DFT results

Zn(OH)2·H2O (P1)
functional: r2SCAN, of the electrons alone, at long wavelengths
optical anisotropy Δn: 0.025

HgGe2Te5 (C2221), temperature: 300
functional: Boltzmann equation in PET-MAD, on a structure that the potential relaxed and DFT didn't
off-diagonal fraction κ_OD/κ_L at 300 K (phonon Boltzmann transport, MLFF): 6.79 %
4-phonon scattering normalised by total scattering for heat-transporting modes at 300 K (phonon Boltzmann equation, MLFF): 14.0 %
mean free path above which phonons carry half of the heat at 300 K (Boltzmann transport, machine-learned potential): 47.4 nm
a-axis lattice thermal conductivity at 300 K (BTE, machine-learned potential): 1.08 W/m·K
κ_ph,b (300 K, MLIP + BTE): 1.01 W/m·K
phonon thermal conductivity along the c axis at 300 K from the BTE with an ML potential: 0.74 W/m·K